Simulation summary

Q: What does transition-state theory on r²SCAN+rVV10 give for the reaction Mo(NMe2)4 → C8H23MoN4* + H* (by C-H scission; Mo(NMe2)4 = tetrakis(dimethylamido)molybdenum) on clean (0001) facet of Ru (1.01 nm² supercell, gas pressure 10 Pa) (remark: this method missed its lab check on sticking probabilities; crowded by its periodic images)?
A: The log10 of the net rate per site in s⁻¹ at 150 °C, ignoring competing reactions is 4.2, the log10 of the net rate per site in s⁻¹ at 250 °C, ignoring competing reactions is 4.1, the log10 of the net rate per site in s⁻¹ at 350 °C, ignoring competing reactions is 4.1 and the log10 of the net rate per site in s⁻¹ at 450 °C, ignoring competing reactions is 4.1.

Task: estimate the transition-state theory on r²SCAN+rVV10 result for the reaction aniline → NHPh* + H* (by N-H scission, opening one of the surface's Si-O bonds) on dried non-crystalline SiO2 featuring exposed, strained Si sites and free OH groups at an areal density of 1.4 nm⁻² (1.45 nm² supercell, gas pressure 10 Pa) (remark: this method missed its lab check on sticking probabilities; one patch of a glass that a learned potential made; the product can fall back, so it assumes a further step that takes 1 s; the slab has a lower form).
Answer: log10 of the net rate per site in s⁻¹ at 150 °C, ignoring competing reactions 3.5, log10 of the net rate per site in s⁻¹ at 250 °C, ignoring competing reactions 3.0, log10 of the net rate per site in s⁻¹ at 350 °C, ignoring competing reactions 1.7 and log10 of the net rate per site in s⁻¹ at 450 °C, ignoring competing reactions -0.4

Q: What does transition-state theory on r²SCAN+rVV10 give for the reaction N-H* + Mo(MeCp)(CO)2(NO) → N-Mo(CO)2(NO)* + MeCpH (Mo(MeCp)(CO)2(NO) = dicarbonyl(methylcyclopentadienyl)(nitrosyl)molybdenum) at a full inhibitor layer of acetylacetone (enol) (bound by Hacac + NH2* → C5H7O2* + NH3; 3.4 per nm²) on a-Si3N4 with an areal density of 4.3 per nm² for NH2 and 4.3 per nm² for NH (1.16 nm² supercell, gas pressure 10 Pa) (remark: not checked against measurements; from a constrained structure, not a true saddle; its edge-sharing tetrahedra may be unusually reactive; one patch of a glass that a learned potential made; the final products' energy is unknown; the slab has a lower form; with estimated vibrations)?
A: The log10 of the net rate per site in s⁻¹ at 150 °C, ignoring competing reactions is -63.1, the log10 of the net rate per site in s⁻¹ at 250 °C, ignoring competing reactions is -51.5 and the log10 of the net rate per site in s⁻¹ at 350 °C, ignoring competing reactions is -43.6.

Q: What does transition-state theory on r²SCAN+rVV10 give for the reaction Hf(OtBu)4 → C16H35HfO4* + H* (by C-H scission; Hf(OtBu)4 = tetrakis(tert-butoxo)hafnium) at a full inhibitor layer of butylphosphonic acid (bound by BuPO3H2 → PC4H10O3* + ½ H2; 5.4 per nm²) on bare W(110) (1.48 nm² cell, gas at 10 Pa) (remark: not checked against measurements; a surface atom is drawn up, over an unknown barrier; from a constrained structure, not a true saddle; the final products' energy is unknown; with estimated vibrations)?
A: The log10 of the net rate per site in s⁻¹ at 150 °C, ignoring competing reactions is -91.6, the log10 of the net rate per site in s⁻¹ at 250 °C, ignoring competing reactions is -75.5 and the log10 of the net rate per site in s⁻¹ at 350 °C, ignoring competing reactions is -64.5.